DFT results

formula; symmetry; system; functional; remark; result
orthorhombic AGS; -; missing sulfur atom (v(S)), Wyck. 4a, frac. coords. 0.1 0.14 0.61; DD-RSH-CAM; -; "(+2/0) thermodynamic transition level above the valence band edge 1.28 eV; (+2/0) thermodynamic transition level below the conduction band edge 1.67 eV; (0/-1) thermodynamic transition level above the valence band edge 2.48 eV; (0/-1) thermodynamic transition level below the conduction band edge 0.47 eV; (-1/-2) thermodynamic transition level above the valence band edge 2.83 eV; (-1/-2) thermodynamic transition level below the conduction band edge 0.11 eV"
β-Sr2SiO4; P21/c; N on O's site, site 4e at 0.29 0.0 0.57; HSE06; -; "(+3/+2) thermodynamic transition level above the valence band edge 0.47 eV; (+3/+2) thermodynamic transition level below the conduction band edge 5.87 eV; (+2/+1) thermodynamic transition level above the valence band edge 1.10 eV; (+2/+1) thermodynamic transition level below the conduction band edge 5.24 eV; (+1/0) thermodynamic transition level above the valence band edge 2.17 eV; (+1/0) thermodynamic transition level below the conduction band edge 4.17 eV"
CsLiHgTe2; I-4m2; Hg on Cs's site; HSE06; -; "(+1/-1) thermodynamic transition level above the valence band edge 0.41 eV; (+1/-1) thermodynamic transition level below the conduction band edge 1.09 eV"
Ca7LiGe3H3; Pnma; germanium self-interstitial (Ge(i)); HSE06; -; "(+2/+1) thermodynamic transition level above the valence band edge 0.09 eV; (+2/+1) thermodynamic transition level below the conduction band edge 1.15 eV"
La4N2Se3; C2/c; dysprosium on the lanthanum site (Dy(La)), 8f site at (0.16, 0.42, 0.57); HSE06; "further charges may be stable; 4f levels left out"; "(+4/0) thermodynamic transition level above the valence band edge 0.58 eV; (+4/0) thermodynamic transition level below the conduction band edge 1.81 eV"
Sr2Sb2O2Se3; C2/m; lithium on the strontium site (Li(Sr)); HSE06; By its imaginary polar vibration the perfect crystal would distort at 0 K, and these numbers are for the undistorted form; "(0/-1) thermodynamic transition level above the valence band edge 0.00 eV; (0/-1) thermodynamic transition level below the conduction band edge 1.16 eV"
Ir3Si5; P21/c; C on Si's site, site 4e at 0.45 0.22 0.31; r²SCAN with HSE06 band edges; further charges may be stable; "(0/-2) thermodynamic transition level above the valence band edge 1.33 eV; (0/-2) thermodynamic transition level below the conduction band edge 0.17 eV"
MgPdPt2O6; Cmmm; interstitial Pt; HSE06; further charges may be stable; "(+2/+1) thermodynamic transition level above the valence band edge 1.52 eV; (+2/+1) thermodynamic transition level below the conduction band edge 0.65 eV"
SrSiO3 (strontium metasilicate); Pm-3m; silicon self-interstitial (Si(i)); HSE06; further charges may be stable; "(+4/+2) thermodynamic transition level above the valence band edge 1.75 eV; (+4/+2) thermodynamic transition level below the conduction band edge 2.96 eV; (+2/+1) thermodynamic transition level above the valence band edge 4.67 eV; (+2/+1) thermodynamic transition level below the conduction band edge 0.04 eV; (+1/0) thermodynamic transition level above the valence band edge 4.70 eV; (+1/0) thermodynamic transition level below the conduction band edge 0.01 eV"
TiSn3O8; Immm; Al on Ti's site; HSE06; further charges may be stable; "(+1/0) thermodynamic transition level above the valence band edge 0.40 eV; (+1/0) thermodynamic transition level below the conduction band edge 3.38 eV; (0/-1) thermodynamic transition level above the valence band edge 0.50 eV; (0/-1) thermodynamic transition level below the conduction band edge 3.29 eV"
AgCuS (copper silver sulfide); Cmcm; missing silver atom (v(Ag)); HSE06; -; "(0/-1) thermodynamic transition level above the valence band edge 0.04 eV; (0/-1) thermodynamic transition level below the conduction band edge 0.98 eV"
In2Cu2SeS3; C2; antisite indium on the copper sublattice (In(Cu)); HSE06; further charges may be stable; "(+2/+1) thermodynamic transition level above the valence band edge 1.04 eV; (+2/+1) thermodynamic transition level below the conduction band edge 0.04 eV; (+1/0) thermodynamic transition level above the valence band edge 1.08 eV; (+1/0) thermodynamic transition level below the conduction band edge 0.01 eV"
ErPO4 (erbium orthophosphate); I41/amd; carbon on the oxygen site (C(O)); r²SCAN with HSE06 band edges; "further charges may be stable; 4f levels left out"; "(+2/+1) thermodynamic transition level above the valence band edge 1.62 eV; (+2/+1) thermodynamic transition level below the conduction band edge 6.47 eV; (+1/0) thermodynamic transition level above the valence band edge 2.37 eV; (+1/0) thermodynamic transition level below the conduction band edge 5.72 eV; (0/-1) thermodynamic transition level above the valence band edge 4.19 eV; (0/-1) thermodynamic transition level below the conduction band edge 3.89 eV"
AlGaCu2Se4; I-42m; hydrogen at an interstitial site (H(i)); r²SCAN with HSE06 band edges; -; "(+1/-1) thermodynamic transition level above the valence band edge 0.77 eV; (+1/-1) thermodynamic transition level below the conduction band edge 0.59 eV"
monoclinic hafnium dioxide; -; complex formed by nitrogen at an interstitial site and nitrogen at an interstitial site (N(i)–N(i)); PBE0; -; "(+4/+2) thermodynamic transition level above the valence band edge 1.40 eV; (+2/0) thermodynamic transition level above the valence band edge 2.28 eV; (0/-1) thermodynamic transition level above the valence band edge 3.72 eV; (-1/-2) thermodynamic transition level above the valence band edge 3.78 eV"
wurtzite aluminium arsenide; -; vanadium on the aluminum site; HSE06; -; "(0/-1) thermodynamic transition level above the valence band edge 1.54 eV; (0/-1) thermodynamic transition level below the conduction band edge 0.86 eV"